DFT results

[MACE-MPA-0 (machine-learned potential)] trigonal CsGeO6I (space group P312, #149): lowest optical phonon at the zone centre (negative if imaginary) = 37.29 cm⁻¹
[TM] Y6In2O (space group Fm-3m): density of states within about 0.2 eV of the Fermi level = 0.919 states/eV per atom
[BEEF-vdW] hexagonal Zr6GeP2 (space group P-62m, #189): density of states within about 0.2 eV of the Fermi level = 0.328 states/eV per atom
[DFT-PBEsol] tetragonal SnRb2ClBr5 (space group I4mm, #107): electron effective mass = 0.32 m_e
[HSE06+D3(BJ)] monoclinic As4Se2S3 (space group C2/c, #15): theoretical smallest direct gap = 1.587 eV, median energy of the optical transitions = 4.739 eV
[DFT-PBEsol] CoRh2Se4 (space group C2/m), +1.8% shear strain between [001] and [010]: magnetic moment = 0.10 μB/atom
[r²SCAN+rVV10] Sc4CoPd2Zn (space group R-3m): formation energy = -0.61 eV/atom
[hybrid DFT (HSE06)] rhombohedral GeSi4C2 (space group R3m, #160): formation energy = 0.36 eV/atom
[hybrid DFT (HSE06)] cubic Ir3Ge (space group Pm-3m, #221): lowest optical phonon at the zone centre (negative if imaginary) = 42.81 cm⁻¹
[SevenNet-0 (machine-learned potential)] rhombohedral Y4Si2SeS (space group R3m, #160): lowest optical phonon at the zone centre (negative if imaginary) = 33.06 cm⁻¹
[DFT (r2SCAN)] rhombohedral BiInNa2Br6 (space group R3, #146): formation energy = -1.31 eV/atom
[rev-vdW-DF2] MgSnSSe (space group P63mc): onset of strong absorption (10 per μm) = 2.197 eV, reflectance at 589 nm = 33.23 %, refractive index at 589 nm = 3.694, extinction coefficient at 589 nm = 0.309, refractive index at 193 nm = 1.638, extinction coefficient at 193 nm = 1.711